DFT results

tetragonal GaNaGeS₄ in I4̄, Si-for-Ge substitution (SiGe), on 1 of 4 sublattice sites by hybrid DFT (HSE06) -> ΔE_sub -1.04 eV
BeCu2GeSe4 in I-42m, Sb substituting for Se, 1 in 16 by PBEsol+D3(BJ) -> D(E) averaged from about 0.4 eV below to about 0.4 eV above EF 0.242 states/eV per atom
triclinic GaIn₄P₂As₃ in P1, N-for-P substitution (NP) (next to 1 Ga and 3 In), on 1 of 6 sublattice sites by DFT (PBEsol) -> ΔE_sub 0.98 eV
AlPd₂, film, in (001) orientation,, ≈15 Å thick, Pd → Ag substitution at the outermost Pd sites by DFT (r2SCAN) -> workfunction 4.29 eV
Mg5Rh4In in P4/mmm by PET-OMat-S (machine-learned potential) -> formation energy from the elements -0.40 eV atom⁻¹
orthorhombic InCu₁₀La in Pmmm, neutral Cu vacancy defect (VCu) (site 5 of 5), 24 atoms per supercell by r2SCAN+SOC -> D(E) averaged from about 0.4 eV below to about 0.4 eV above EF 0.397 states/eV per atom
monoclinic Nb₂TiZr₃Sc₂C₈ in C2/m by PET-OMAD-S (machine-learned potential) -> bulk modulus B 223 GPa
trigonal Al₄CuAg(112̄0) surface in P3m1, 5.7 Å thick film by HISS (remark: doubtful: it includes the strain energy of another functional's geometry) -> specific surface energy 0.98 J/m²